## zinc blende AlP, Be replacing Al (Be_Al), [defect] = 1×10²⁰ cm⁻³, q = -1, ignoring scattering from mobile carriers
HSE06 (partly with r²SCAN force constants) + T-matrix and Boltzmann transport results
remark: the same calculation in r2SCAN missed its lab check on dopants that give free carriers; the defect's scattering is probably a little low
mean phonon-defect scattering rate from the force-constant change alone (1 THz): 0.0031 ns⁻¹
mean phonon-defect scattering rate from the force-constant change alone (1.5 THz): 0.024 ns⁻¹
mean phonon-defect scattering rate from the force-constant change alone (2 THz): 0.11 ns⁻¹
mean phonon-defect scattering rate from the force-constant change alone (3 THz): 0.85 ns⁻¹
mean phonon-defect scattering rate from the force-constant change alone (4 THz): 5.0 ns⁻¹
mean phonon-defect scattering rate from the force-constant change alone (6 THz): 4.0 ns⁻¹

## AlN, Se replacing N (Se_N), [defect] = 1×10²⁰ cm⁻³, q = +1, ignoring scattering from mobile carriers
HSE06 (partly with r²SCAN force constants) + T-matrix and Boltzmann transport results
remark: the same calculation in r2SCAN missed its lab check on dopants that give free carriers; the defect's scattering is probably a little low
mean phonon-defect scattering rate from the force-constant change alone (2 THz): 0.19 ns⁻¹
mean phonon-defect scattering rate from the force-constant change alone (3 THz): 1.3 ns⁻¹
mean phonon-defect scattering rate from the force-constant change alone (4 THz): 6.8 ns⁻¹
mean phonon-defect scattering rate from the force-constant change alone (6 THz): 94 ns⁻¹
mean phonon-defect scattering rate from the force-constant change alone (8 THz): 110 ns⁻¹
mean phonon-defect scattering rate from the force-constant change alone (12 THz): 85 ns⁻¹

## zinc-blende BP in F-43m, interstitial Cr, neutral, 1e20 defects/cm³
PBEsol (partly with r²SCAN force constants) + T-matrix and Boltzmann transport results
remark: the same calculation in r2SCAN missed its lab check; from a small supercell, whose images affect the defect strongly
mean phonon-defect scattering rate from the force-constant change alone (1.5 THz): 0.029 ns⁻¹
mean phonon-defect scattering rate from the force-constant change alone (2 THz): 0.095 ns⁻¹
mean phonon-defect scattering rate from the force-constant change alone (3 THz): 0.56 ns⁻¹
mean phonon-defect scattering rate from the force-constant change alone (4 THz): 2.4 ns⁻¹
mean phonon-defect scattering rate from the force-constant change alone (6 THz): 84 ns⁻¹
mean phonon-defect scattering rate from the force-constant change alone (8 THz): 160 ns⁻¹

## α-Al2O3 in R-3c, interstitial Fe, charge +2, no free-carrier scattering, 1e20 defects/cm³
PBEsol (partly with r²SCAN force constants) + T-matrix and Boltzmann transport results
remark: the same calculation in r2SCAN missed its lab check on dopants that give free carriers; the defect's scattering is probably a little low
mean phonon-defect scattering rate from the force-constant change alone (2 THz): 0.94 ns⁻¹
mean phonon-defect scattering rate from the force-constant change alone (3 THz): 4.7 ns⁻¹
mean phonon-defect scattering rate from the force-constant change alone (4 THz): 15 ns⁻¹
mean phonon-defect scattering rate from the force-constant change alone (6 THz): 110 ns⁻¹
mean phonon-defect scattering rate from the force-constant change alone (8 THz): 160 ns⁻¹
mean phonon-defect scattering rate from the force-constant change alone (12 THz): 190 ns⁻¹

## 3C-SiC, Be replacing Si (Be_Si), 1 × 10²⁰ cm⁻³ defects in the -1 charge state, 1 unpaired electron each, excluding scattering by free carriers
PBEsol (partly with r²SCAN force constants) + T-matrix and Boltzmann transport results
remark: the same calculation in r2SCAN missed its lab check on dopants that give free carriers; the defect's scattering is probably a little low; leaves out scattering by the defect's spin or reorientation; from a small supercell, whose images affect the defect strongly; sensitive to a small gap between the defect's levels
mean phonon-defect scattering rate from the force-constant change alone (2 THz): 0.24 ns⁻¹
mean phonon-defect scattering rate from the force-constant change alone (3 THz): 1.4 ns⁻¹
mean phonon-defect scattering rate from the force-constant change alone (4 THz): 5.1 ns⁻¹
mean phonon-defect scattering rate from the force-constant change alone (6 THz): 83 ns⁻¹
mean phonon-defect scattering rate from the force-constant change alone (8 THz): 81 ns⁻¹
mean phonon-defect scattering rate from the force-constant change alone (12 THz): 91 ns⁻¹

## diamond (C), interstitial Si (Si_i), 1 × 10²⁰ cm⁻³ defects in the -1 charge state, 1 unpaired electron each, excluding scattering by free carriers
HSE06 (partly with r²SCAN force constants) + T-matrix and Boltzmann transport results
remark: the same calculation in r2SCAN missed its lab check on dopants that give free carriers; leaves out scattering by the defect's spin or reorientation; from a small supercell, whose images affect the defect strongly
mean phonon-defect scattering rate from the force-constant change alone (4 THz): 0.74 ns⁻¹
mean phonon-defect scattering rate from the force-constant change alone (6 THz): 7.2 ns⁻¹
mean phonon-defect scattering rate from the force-constant change alone (8 THz): 210 ns⁻¹
mean phonon-defect scattering rate from the force-constant change alone (12 THz): 52 ns⁻¹
mean phonon-defect scattering rate from the force-constant change alone (16 THz): 160 ns⁻¹
mean phonon-defect scattering rate from the force-constant change alone (24 THz): 130 ns⁻¹

## beta-Si3N4 in P63/m, Cr on Si's site, neutral, 2 unpaired electrons, 1e20 defects/cm³
PBEsol (partly with r²SCAN force constants) + T-matrix and Boltzmann transport results
remark: the same calculation in r2SCAN missed its lab check; leaves out scattering by the defect's spin or reorientation; this method makes the pure crystal's conductivity far too high
mean phonon-defect scattering rate from the force-constant change alone (2 THz): 0.49 ns⁻¹
mean phonon-defect scattering rate from the force-constant change alone (3 THz): 4.6 ns⁻¹
mean phonon-defect scattering rate from the force-constant change alone (4 THz): 8.4 ns⁻¹
mean phonon-defect scattering rate from the force-constant change alone (6 THz): 73 ns⁻¹
mean phonon-defect scattering rate from the force-constant change alone (8 THz): 93 ns⁻¹
mean phonon-defect scattering rate from the force-constant change alone (12 THz): 67 ns⁻¹

## monoclinic Ga2O3, H replacing O (H_O), three-coordinate oxygen site (two Ga_tet neighbors), defect charge +1, electron–phonon scattering not included, 1 × 10²⁰ defects per cm³
PBEsol (partly with r²SCAN force constants) + T-matrix and Boltzmann transport results
remark: the same calculation in r2SCAN missed its lab check on dopants that give free carriers; the defect's scattering is probably a little low
mean phonon-defect scattering rate from the force-constant change alone (1.5 THz): 1.0 ns⁻¹
mean phonon-defect scattering rate from the force-constant change alone (2 THz): 3.7 ns⁻¹
mean phonon-defect scattering rate from the force-constant change alone (3 THz): 62 ns⁻¹
mean phonon-defect scattering rate from the force-constant change alone (4 THz): 44 ns⁻¹
mean phonon-defect scattering rate from the force-constant change alone (6 THz): 62 ns⁻¹

## GaInZnO4 in R3m, Cr replacing Zn (Cr_Zn), ordered model, q = +2, spin moment 2 μ_B, without phonon-carrier scattering, n_def = 1×10²⁰ cm⁻³
r²SCAN + T-matrix and Boltzmann transport results
remark: this method missed its lab check on dopants that give free carriers; the defect's scattering is probably a little low; leaves out scattering by the defect's spin or reorientation; the real, disordered material conducts heat much less well
mean phonon-defect scattering rate from the force-constant change alone (0.5 THz): 0.022 ns⁻¹
mean phonon-defect scattering rate from the force-constant change alone (1 THz): 0.38 ns⁻¹
mean phonon-defect scattering rate from the force-constant change alone (1.5 THz): 2.6 ns⁻¹
mean phonon-defect scattering rate from the force-constant change alone (2 THz): 18 ns⁻¹
mean phonon-defect scattering rate from the force-constant change alone (3 THz): 47 ns⁻¹
mean phonon-defect scattering rate from the force-constant change alone (4 THz): 58 ns⁻¹

## MgO, C replacing O (C_O), charge state +4, off-site C (interstitial–vacancy-like), free-carrier scattering neglected, defect concentration 1×10²⁰ cm⁻³
HSE06 (partly with r²SCAN force constants) + T-matrix and Boltzmann transport results
remark: the same calculation in r2SCAN missed its lab check on dopants that give free carriers; the defect's scattering is probably a little low
mean phonon-defect scattering rate from the force-constant change alone (2 THz): 13 ns⁻¹
mean phonon-defect scattering rate from the force-constant change alone (3 THz): 58 ns⁻¹
mean phonon-defect scattering rate from the force-constant change alone (4 THz): 250 ns⁻¹
mean phonon-defect scattering rate from the force-constant change alone (6 THz): 250 ns⁻¹
mean phonon-defect scattering rate from the force-constant change alone (8 THz): 320 ns⁻¹
mean phonon-defect scattering rate from the force-constant change alone (12 THz): 340 ns⁻¹

## zinc-blende InP in F-43m, B on In's site, neutral, 1e20 defects/cm³
HSE06 (partly with r²SCAN force constants) + T-matrix and Boltzmann transport results
remark: the same calculation in r2SCAN missed its lab check
mean phonon-defect scattering rate from the force-constant change alone (0.5 THz): 0.034 ns⁻¹
mean phonon-defect scattering rate from the force-constant change alone (1 THz): 0.77 ns⁻¹
mean phonon-defect scattering rate from the force-constant change alone (1.5 THz): 7.7 ns⁻¹
mean phonon-defect scattering rate from the force-constant change alone (2 THz): 35 ns⁻¹
mean phonon-defect scattering rate from the force-constant change alone (3 THz): 65 ns⁻¹

## Ge, substitutional Sn impurity (Sn_Ge), charge state 0, 1×10²⁰ defects per cm³
PBEsol (partly with r²SCAN force constants) + T-matrix and Boltzmann transport results
remark: the same calculation in r2SCAN missed its lab check; the host's gap nearly or wholly closes in this functional
mean phonon-defect scattering rate from the force-constant change alone (0.5 THz): 0.0022 ns⁻¹
mean phonon-defect scattering rate from the force-constant change alone (1 THz): 0.043 ns⁻¹
mean phonon-defect scattering rate from the force-constant change alone (1.5 THz): 0.81 ns⁻¹
mean phonon-defect scattering rate from the force-constant change alone (2 THz): 15 ns⁻¹
mean phonon-defect scattering rate from the force-constant change alone (3 THz): 11 ns⁻¹
mean phonon-defect scattering rate from the force-constant change alone (4 THz): 0.40 ns⁻¹

## cubic BAs in F-43m, C on As's site, charge -1, no free-carrier scattering, 1e20 defects/cm³
r²SCAN + T-matrix and Boltzmann transport results
remark: this method missed its lab check on dopants that give free carriers
mean phonon-defect scattering rate from the force-constant change alone (1.5 THz): 0.014 ns⁻¹
mean phonon-defect scattering rate from the force-constant change alone (2 THz): 0.056 ns⁻¹
mean phonon-defect scattering rate from the force-constant change alone (3 THz): 0.53 ns⁻¹
mean phonon-defect scattering rate from the force-constant change alone (4 THz): 3.1 ns⁻¹
mean phonon-defect scattering rate from the force-constant change alone (6 THz): 21 ns⁻¹
mean phonon-defect scattering rate from the force-constant change alone (8 THz): 40 ns⁻¹

## Si, substitutional Pt impurity (Pt_Si), 1 × 10²⁰ cm⁻³ defects in the +1 charge state, 1 unpaired electron each, excluding scattering by free carriers
r²SCAN + T-matrix and Boltzmann transport results
remark: this method missed its lab check on dopants that give free carriers; leaves out scattering by the defect's spin or reorientation; rough, as its electronic state depends on the k-points
mean phonon-defect scattering rate from the force-constant change alone (1 THz): 1.8 ns⁻¹
mean phonon-defect scattering rate from the force-constant change alone (1.5 THz): 15 ns⁻¹
mean phonon-defect scattering rate from the force-constant change alone (2 THz): 130 ns⁻¹
mean phonon-defect scattering rate from the force-constant change alone (3 THz): 170 ns⁻¹
mean phonon-defect scattering rate from the force-constant change alone (4 THz): 110 ns⁻¹
mean phonon-defect scattering rate from the force-constant change alone (6 THz): 100 ns⁻¹

## bixbyite In2O3 in Ia-3, Hf on In's site, C2-symmetric In site, charge +1, no free-carrier scattering, 1e20 defects/cm³
HSE06 (partly with r²SCAN force constants) + T-matrix and Boltzmann transport results
remark: the same calculation in r2SCAN missed its lab check on dopants that give free carriers; the defect's scattering is probably a little low
mean phonon-defect scattering rate from the force-constant change alone (0.5 THz): 0.0019 ns⁻¹
mean phonon-defect scattering rate from the force-constant change alone (1 THz): 0.038 ns⁻¹
mean phonon-defect scattering rate from the force-constant change alone (1.5 THz): 0.24 ns⁻¹
mean phonon-defect scattering rate from the force-constant change alone (2 THz): 0.97 ns⁻¹
mean phonon-defect scattering rate from the force-constant change alone (3 THz): 9.5 ns⁻¹
mean phonon-defect scattering rate from the force-constant change alone (4 THz): 15 ns⁻¹

## wurtzite ZnO in P63mc, V on Zn's site, charge +3, no free-carrier scattering, 1e20 defects/cm³
HSE06 (partly with r²SCAN force constants) + T-matrix and Boltzmann transport results
remark: the same calculation in r2SCAN missed its lab check on dopants that give free carriers; the defect's scattering is probably a little low
mean phonon-defect scattering rate from the force-constant change alone (1.5 THz): 6.3 ns⁻¹
mean phonon-defect scattering rate from the force-constant change alone (2 THz): 31 ns⁻¹
mean phonon-defect scattering rate from the force-constant change alone (3 THz): 140 ns⁻¹
mean phonon-defect scattering rate from the force-constant change alone (4 THz): 130 ns⁻¹

## m-HfO2, C replacing Hf (C_Hf), charge state -4, off-site C (interstitial–vacancy-like), free-carrier scattering neglected, defect concentration 1×10²⁰ cm⁻³
HSE06 (partly with r²SCAN force constants) + T-matrix and Boltzmann transport results
remark: the same calculation in r2SCAN missed its lab check on dopants that give free carriers; the defect's scattering is probably a little low; the host's anharmonic force constants fit less well than usual
mean phonon-defect scattering rate from the force-constant change alone (1.5 THz): 48 ns⁻¹
mean phonon-defect scattering rate from the force-constant change alone (2 THz): 170 ns⁻¹
mean phonon-defect scattering rate from the force-constant change alone (3 THz): 150 ns⁻¹
mean phonon-defect scattering rate from the force-constant change alone (4 THz): 150 ns⁻¹
mean phonon-defect scattering rate from the force-constant change alone (6 THz): 160 ns⁻¹
mean phonon-defect scattering rate from the force-constant change alone (8 THz): 180 ns⁻¹

## baddeleyite (ZrO2), C replacing Zr (C_Zr), neutral, off-site C, vacancy–interstitial-like, defect concentration 1×10²⁰ cm⁻³
r²SCAN + T-matrix and Boltzmann transport results
remark: this method missed its lab check; the host's anharmonic force constants fit less well than usual
mean phonon-defect scattering rate from the force-constant change alone (1.5 THz): 9.6 ns⁻¹
mean phonon-defect scattering rate from the force-constant change alone (2 THz): 38 ns⁻¹
mean phonon-defect scattering rate from the force-constant change alone (3 THz): 180 ns⁻¹
mean phonon-defect scattering rate from the force-constant change alone (4 THz): 180 ns⁻¹
mean phonon-defect scattering rate from the force-constant change alone (6 THz): 200 ns⁻¹
mean phonon-defect scattering rate from the force-constant change alone (8 THz): 230 ns⁻¹

## zinc blende GeSi, Re replacing Si (Re_Si), ordered host, 1×10²⁰ defects per cm³ in charge state -1, excluding free-carrier scattering
PBEsol (partly with r²SCAN force constants) + T-matrix and Boltzmann transport results
remark: the same calculation in r2SCAN missed its lab check on dopants that give free carriers; the real, disordered material conducts heat much less well
mean phonon-defect scattering rate from the force-constant change alone (0.5 THz): 0.011 ns⁻¹
mean phonon-defect scattering rate from the force-constant change alone (1 THz): 0.20 ns⁻¹
mean phonon-defect scattering rate from the force-constant change alone (1.5 THz): 1.5 ns⁻¹
mean phonon-defect scattering rate from the force-constant change alone (2 THz): 19 ns⁻¹
mean phonon-defect scattering rate from the force-constant change alone (3 THz): 70 ns⁻¹
mean phonon-defect scattering rate from the force-constant change alone (4 THz): 56 ns⁻¹

## zinc-blende GaP in F-43m, Y on Ga's site, neutral, 1e20 defects/cm³
r²SCAN + T-matrix and Boltzmann transport results
remark: this method missed its lab check
mean phonon-defect scattering rate from the force-constant change alone (0.5 THz): 0.059 ns⁻¹
mean phonon-defect scattering rate from the force-constant change alone (1 THz): 1.2 ns⁻¹
mean phonon-defect scattering rate from the force-constant change alone (1.5 THz): 13 ns⁻¹
mean phonon-defect scattering rate from the force-constant change alone (2 THz): 210 ns⁻¹
mean phonon-defect scattering rate from the force-constant change alone (3 THz): 78 ns⁻¹

## zinc-blende GaAs in F-43m, interstitial Mg, charge +2, no free-carrier scattering, 1e20 defects/cm³
HSE06 (partly with r²SCAN force constants) + T-matrix and Boltzmann transport results
remark: the same calculation in r2SCAN missed its lab check on dopants that give free carriers; the defect's scattering is probably a little low
mean phonon-defect scattering rate from the force-constant change alone (0.5 THz): 0.0049 ns⁻¹
mean phonon-defect scattering rate from the force-constant change alone (1 THz): 0.12 ns⁻¹
mean phonon-defect scattering rate from the force-constant change alone (1.5 THz): 1.2 ns⁻¹
mean phonon-defect scattering rate from the force-constant change alone (2 THz): 19 ns⁻¹
mean phonon-defect scattering rate from the force-constant change alone (3 THz): 61 ns⁻¹
mean phonon-defect scattering rate from the force-constant change alone (4 THz): 46 ns⁻¹

## GaN, Ca replacing Ga (Ca_Ga), [defect] = 1×10²⁰ cm⁻³, q = -1, ignoring scattering from mobile carriers
HSE06 (partly with r²SCAN force constants) + T-matrix and Boltzmann transport results
remark: the same calculation in r2SCAN missed its lab check on dopants that give free carriers; the defect's scattering is probably a little low
mean phonon-defect scattering rate from the force-constant change alone (1 THz): 0.15 ns⁻¹
mean phonon-defect scattering rate from the force-constant change alone (1.5 THz): 0.85 ns⁻¹
mean phonon-defect scattering rate from the force-constant change alone (2 THz): 3.3 ns⁻¹
mean phonon-defect scattering rate from the force-constant change alone (3 THz): 53 ns⁻¹
mean phonon-defect scattering rate from the force-constant change alone (4 THz): 97 ns⁻¹
mean phonon-defect scattering rate from the force-constant change alone (6 THz): 31 ns⁻¹

## GaSb, B replacing Ga (B_Ga), charge state 0, 1×10²⁰ defects per cm³
r²SCAN + T-matrix and Boltzmann transport results
remark: this method missed its lab check
mean phonon-defect scattering rate from the force-constant change alone (0.5 THz): 0.023 ns⁻¹
mean phonon-defect scattering rate from the force-constant change alone (1 THz): 0.58 ns⁻¹
mean phonon-defect scattering rate from the force-constant change alone (1.5 THz): 12 ns⁻¹
mean phonon-defect scattering rate from the force-constant change alone (2 THz): 53 ns⁻¹
mean phonon-defect scattering rate from the force-constant change alone (3 THz): 5.8 ns⁻¹

## bromellite (BeO), S replacing O (S_O), charge state 0, 1×10²⁰ defects per cm³
r²SCAN + T-matrix and Boltzmann transport results
remark: this method missed its lab check
mean phonon-defect scattering rate from the force-constant change alone (3 THz): 0.15 ns⁻¹
mean phonon-defect scattering rate from the force-constant change alone (4 THz): 0.57 ns⁻¹
mean phonon-defect scattering rate from the force-constant change alone (6 THz): 4.1 ns⁻¹
mean phonon-defect scattering rate from the force-constant change alone (8 THz): 17 ns⁻¹
mean phonon-defect scattering rate from the force-constant change alone (12 THz): 59 ns⁻¹
mean phonon-defect scattering rate from the force-constant change alone (16 THz): 49 ns⁻¹